Computed values

Crystal & Symmetry & System & Functional & Remark & Result & lab value \\
\hline
open-framework silicon (Si24) & - & Te$_{\mathrm{Si}}$ defect (site 2 of 3), 1 of 36 replaced & LDA & doubtful & M$_{tot}$ per cell 0.000 Bohr magnetons & - \\
AsSeCl & No. 186 & 2D slab, 2-layer-thick film & LDA & - & calculated minimum direct band gap 1.018 eV & - \\
TiFePt2 & I4/mmm & (100) surface, 7.7 Å film & LDA & doubtful: it includes the strain energy of another functional's geometry & surface formation energy 2.91 J/m² & - \\
ordered In$_{0.5}$Ga$_{0.5}$Te & No. 156 & 2D slab, 2-layer-thick film & HSEsol & doubtful: this k-mesh is coarse for a metal & electron affinity (EA) 3.90 eV & - \\
Ge3Si5 & I-42m & - & r2SCAN & - & a 5.517 Å; c-axis length 11.03 Å; crystal density 3.543 g/cm³; mean distance to the closest neighbouring atom 2.374 Å; average nearest-neighbor distance around Si (CN = 4) 2.383 Å & - \\
RhAu$_{3}$Cu$_{4}$ & No. 12 & (100) surface, slab thickness = 6.0 Å & r2SCAN & - & mean distance to the closest neighbouring atom 2.588 Å; slab thickness d between the centres of the outermost atoms 4.126 Å; shortest interatomic distance 2.557 Å & - \\
ordered Mg$_{0.2}$Zn$_{0.8}$S$_{0.6}$Te$_{0.4}$ & No. 160 & (11$\bar{2}$0) surface, slab thickness = 8.0 Å & rev-vdW-DF2 & - & electron affinity (EA) 3.84 eV & - \\
Y$_{2}$PtTe & No. 166 & - & PET-MAD-S 1.6 (machine-learned potential) & - & c$_{44}$ 30.40 GPa; Hill-averaged Poisson ratio 0.324; polycrystalline longitudinal sound velocity 3.593 km/s; aggregate shear-wave velocity V$_{S}$ 1.833 km/s; Debye temperature derived from elastic moduli 202.8 K & - \\
TiSn$_{4}$Se$_{10}$ & No. 12 & 2D slab, 2-layer-thick film & r²SCAN+D3(BJ) & - & VBM depth below vacuum 6.05 eV & - \\
Cs$_{5}$AuAs$_{2}$ & No. 166 & - & PBEsol & - & lowest optical phonon frequency at Γ (imaginary shown as negative) 29.59 cm⁻¹ & - \\
Ir4InSe8 & I-4m2 & Ru substituting for Ir, 1 in 8 & HSE06 & - & ΔE$_{sub}$ -0.04 eV & - \\
Nb2AsP & Imm2 & - & PET-OMat-S (machine-learned potential) & - & E$_{f}$ -0.81 eV/atom & - \\
Sc$_{3}$PdGa$_{2}$ & - & (101)-oriented film, slab thickness ca. 9 Å, Miller indices {310} in the underlying cubic lattice, In substitution at the outermost Ga positions & vdW-DF-cx & - & electronic density of states near the Fermi level (within about 0.2 eV) 0.838 states/eV per atom & - \\
PdNiCu & No. 107 & - & EAM (force field) & - & c$_{44}$ 71.53 GPa; Hill-averaged Poisson ratio 0.352; polycrystalline longitudinal sound velocity 4.366 km/s; aggregate shear-wave velocity V$_{S}$ 2.085 km/s; Debye temperature derived from elastic moduli 299.1 K & - \\
Ca$_{3}$Sc$_{3}$ZnS$_{8}$ & No. 166 & Te$_{\mathrm{S}}$ defect (6-fold site), 1 of 16 replaced & r2SCAN & - & ΔE$_{sub}$ 2.42 eV & - \\
Ge$_{6}$S$_{3}$SeTe$_{2}$ & No. 6 & neutral Te$_{\mathrm{Se}}$ defect, supercell size: 48 atoms, reference: pure elements & r2SCAN & doubtful: it includes the strain energy of another functional's geometry & formation energy E$_{f}$ 0.56 eV & - \\
Ag2SiAs2 & I-42d & (110) surface, 12.0 Å film & PBEsol & - & VBM depth below vacuum 5.05 eV & - \\
TiNbWAl & No. 216 & neutral W$_{\mathrm{Nb}}$ defect, simulation box of 32 atoms & PBEsol & - & electronic density of states near the Fermi level (within about 0.4 eV) 0.762 states/eV per atom & - \\
Rh$_{2}$Pt$_{3}$ & No. 139 & (001) surface, slab thickness = 9.7 Å & vdW-DF2 & - & E$_{vac}$ − E$_{F}$ 5.93 eV & - \\
RhNiCuZn & No. 216 & - & r²SCAN+rVV10 & - & electronic density of states near the Fermi level (within about 0.2 eV) 1.173 states/eV per atom; average Fermi velocity 2.468 10⁵ m/s & - \\
TaNb5B8 & C2 & - & PBEsol & - & calculated bandgap energy 0.00 eV & - \\
KAgSe & No. 129 & (100) surface, slab thickness = 4.4 Å & r2SCAN & - & electron affinity (EA) 1.72 eV & - \\
Sr$_{2}$InAs$_{2}$ & No. 36 & (100) surface, slab thickness = 4.3 Å & PBEsol & - & electronic density of states near the Fermi level (within about 0.2 eV) 0.924 states/eV per atom & - \\
Ta$_{2}$Ru$_{5}$Rh & No. 38 & - & MACE-MPA-0 (machine-learned potential) & - & Hill-averaged shear modulus G$_{H}$ 112.1 GPa; polycrystalline Young's modulus (Hill) 298.9 GPa; frequency of the highest optical mode at Γ in the computed cell 214.4 cm⁻¹; ΔE$_{mix}$ vs. P63/mmc TaRh$_{3}$ and P63/mmc TaRu$_{3}$ -5.221 meV/atom; Hill-averaged Poisson ratio 0.334; polycrystalline longitudinal sound velocity 5.758 km/s & - \\
V$_{3}$CrPt$_{4}$ & No. 139 & - & PBEsol & doubtful & E$_{f}$ -0.50 eV/atom & - \\
Sr2Cu3O5 & Immm & - & PBEsol & - & average volume per atom 12.2 Å3/atom & - \\
ordered PbS$_{0.4}$Se$_{0.2}$Te$_{0.4}$ & No. 44 & - & PBEsol & without LO-TO splitting & highest optical phonon frequency at Γ 187 cm⁻¹ & - \\
Al$_4$AgIrSc$_2$ & #6 & - & SevenNet-l3i5 (machine-learned potential) & - & average volume per atom 17.7 Å3/atom & - \\
Au3Cu & Cmmm & - & HISS & - & calculated bandgap energy 0.00 eV & Au3Cu (ordered L1_2, Pm-3m): band gap 0 eV (metallic, no gap) \\
Y$_{3}$CuGa$_{2}$Al$_{3}$ & No. 189 & (10$\bar{1}$0) surface, slab thickness = 12.0 Å & vdW-DF2 & doubtful: it includes the strain energy of another functional's geometry & surface formation energy 0.96 J/m² & - \\
MgPb3SnS5 & Cm & - & HSE06 & - & calculated largest eigenvalue gap in the neighborhood of the Fermi level 0.893 eV; calculated HOMO-LUMO energy gap ΔE$_{HL}$ 0.893 eV & - \\
TaVO5 & Pmc21 & neutral O vacancy (site 2 of 5), 28-atom cell, from the pure elements & PBEsol & doubtful: it relaxed to a cell whose proportions differ from the given one's by over 8% & formation energy E$_{f}$ 5.26 eV & - \\